DFT results

crystal & space group & system & functional & remark & result \\
\hline
elementary step MoOCl4* + H* → MoOCl3* + HCl* on hexagonal MoSi2(10-11) with Si termination & - & - & RPBE//rev-vdW-DF2 & this method puts whole depositions too far uphill & reaction energy with each species adsorbed separately 0.42 eV \\
second transition state in the aqueous cleavage of the Ge-O bond of GeH3-OH by H3PO4 & - & 3 further explicit waters, etchant at 1 mol/L, associative path; at this point: Ge-O breaks and H transfer & B3LYP-D4/C-PCM & - & Ge–O_LG distance (LG: leaving group) 2.389 Å; imaginary frequency (absolute value) 552 cm-1 \\
one additional N atom incorporated in an amorphous Ti37Al27C36 matrix & - & in one cell, at the highest saddle of the easiest endless path, with nearby atoms Al 1.84, Ti 2.01, Al 2.08, Ti 2.47 Å away, without zero-point energy & r²SCAN & not checked against measurements; for H in metallic glasses such barriers are mostly above the measured ones; a learned potential made the glass & permeation activation energy (per atom, referenced to gas-phase N2) -0.56 eV \\
amorphous Al2O3 surface with an OH density of 7.2 nm⁻² & - & reaction CHO2* + H* → H2 + CO2* at a full inhibitor layer of HCOOH (bound by HCOOH + OH* → CHO2* + H2O; 4.5 per nm²), 1.11 nm² surface unit cell & ωB97M-V//r2SCAN+rVV10 & r2SCAN+rVV10 missed its lab check on layers' densities and losses; one patch of a glass that a learned potential made; the initial surface has a lower form; the slab has a lower form & ΔE‡ 2.25 eV \\
NBN/Mo(110) adsorption system & - & - & optB88-vdW//rev-vdW-DF2 & the same calculation in rev-vdW-DF2 missed its lab check & formation energy relative to NH3(g), BH3(g) and H2(g) -3.10 eV \\
gas-phase oxidative addition of H2 to RhH(CO)3 to form RhH3(CO)3 & - & - & r2SCAN-D4//ωB97X-D3(BJ) & the same calculation in ωB97M-V missed its lab check on activation energies; a lower saddle may exist & ΔH_TS (298 K, singlet, step 1 of 2, vs. separated reactants) -6.1 kJ mol⁻¹ \\
bare Cu(111) versus amorphous SiO2 with 4.1 OH per nm² & - & initial uptake of (cyclopentadienyl)tris(dimethylamido)hafnium after the inhibitor diethyl sulfide (100 Pa; a full layer wherever it stays), precursor at 10 Pa & transition-state theory on r2SCAN+rVV10 (no better than guessing on published processes) & this method missed its lab check on sticking probabilities; first steps on ideal surfaces, not a film's selectivity; one patch of a glass that a learned potential made; the slab has a lower form; this approach missed its lab check on selectivity; uptake on Cu(111) is rough & log10 of the uptake rate ratio of Cu(111) to SiO2 at 150 °C 0.0; log10 of the uptake rate ratio of Cu(111) to SiO2 at 250 °C -12.5; log10 of the uptake rate ratio of Cu(111) to SiO2 at 350 °C -0.8 \\
c-[CCHCHCHCHCH]* + O* → c-[CCCHCHCHCH]* + OH* on Ir(111) & - & - & optB88-vdW//rev-vdW-DF2 & not checked against measurements & reaction energy with each species adsorbed separately 0.35 eV \\
amorphous InGaZnO4 (cooled at 270 K/ps) & - & Ga atom (neighbours O at 1.83, 1.86 and 1.93 Å; H at 1.59 Å; nearest metal Ga at 3.12 Å; 1.59 Å from the defect) at an O vacancy holding one H (charge +1; as H on metal; the missing O was bonded to 2 In, 1 Ga and 1 Zn; nearest metals Ga at 1.8 Å, Zn at 2.2 Å, In at 2.6 Å, In at 2.8 Å and Ga at 3.3 Å) & r²SCAN & not checked against measurements; a learned potential made the glass; without the cell's charged background, about 0.2 eV higher per unit of positive charge; with the core hole its sign may differ & initial-state Ga 1s core-level shift (CLS) from the mean Ga binding energy in the defect-free film 0.37 eV; Ga 1s binding energy shift in the initial-state approximation, relative to the same atom without the defect 0.21 eV \\
Cu_Ni at the Σ3 (112)[1-10] STGB in CsCl-type NiAl & - & one solute per 0.80 nm² of boundary area & RPBE & not checked against measurements & minimum segregation energy over all sites, relative to a substitutional site in bulk NiAl (negative if bound) -0.13 eV \\
amorphous SiO2 surface with an OH density of 4.1 nm⁻² & - & reaction O-H* + MoO2Cl2 → O-MoO2Cl* + HCl at a full inhibitor layer of pyridine (bound by pyridine → pyridine*; 2.1 per nm²), less one molecule per cell,, 1.45 nm² surface unit cell & ωB97M-V//r2SCAN+rVV10 & not checked against measurements; one patch of a glass that a learned potential made; the slab has a lower form & E_TS relative to the separated reactants -0.15 eV; activation barrier relative to the adsorbed state 0.95 eV; reaction energy to the adsorbed products, relative to the separated reactants -0.37 eV; ΔE_r for non-interacting reactants going to non-interacting products -0.06 eV \\
amorphous Ga-Zn oxide (Ga:Zn = 2:1) & - & O atom (bonded to 2 Ga and 1 Zn; 3.76 Å from the defect) at interstitial H (charge -1; as a hydroxyl; nearest metals Ga at 2.4 Å, Zn at 2.4 Å, Ga at 2.7 Å, Ga at 2.9 Å and Ga at 2.9 Å) & LAK on r2SCAN geometries & such values missed their lab check; a learned potential made the glass; metals trap two of the electrons, and in HSE06 such forms are almost never as stable as charge +1; includes a lasting rearrangement of the glass & oxygen-17 quadrupolar coupling C_Q 4.88 MHz \\
CH2CHCO/Co(0001) adsorption system & - & - & rev-vdW-DF2 & - & sum of net atomic Bader charges over the adsorbate -0.91 e; change in work function due to adsorption of one adsorbate per 0.85 nm² -0.47 eV; ω_max of the adsorbate (harmonic) 3040 cm-1 \\
monoclinic HfO2 & P2_1/c & Mn(Hf) defect, charge -2, spin 5/2, about C1 symmetry, nucleus: O with 3 Hf at 2.09 to 2.15 Å and 1 Mn at 2.44 Å, 2.44 Å from the atom with the most spin & HSE06 & - & smallest-magnitude principal value of the ¹⁷O hyperfine tensor -3.61 MHz; intermediate-magnitude principal value of the ¹⁷O hyperfine tensor -3.78 MHz; ¹⁷O principal hyperfine coupling constant (largest in magnitude) -6.98 MHz; core spin-polarisation contribution to A_iso(¹⁷O) 0.49 MHz \\
reaction RuF* → Ru* + F* on Ru/Si-terminated CsCl-type RuSi(110) & - & - & RPBE//rev-vdW-DF2 & - & energy barrier for the surface reaction from the adsorbed initial state 0.85 eV \\
GaN(0001) with H2O adsorbed on a quarter of the first-layer Ga atoms and OH on all the others & - & surface O atom (bonded to H and Ga, and to Hf of the adsorbate; donating an H bond to O; level with the adsorbate-free surface's top heavy atom; one of 3 alike) beside the adsorbed product of the step O-H* + HfCl4 → O-HfCl3* + HCl, surface coverage 0.95 nm⁻² & HSE06 ΔSCF on r2SCAN+rVV10 geometries & its lab check passed, but had no case like this; the slab has an unscreened polarization field; the surface is metastable, as it has a lower form; the slab's own field lowers the top's lines by roughly 0.2 eV against the substrate's; the product may have lower forms & O 1s core-level binding energy (CLBE, from the surface's pre-adsorption vacuum level, aligned to one measured peak) 536.82 eV \\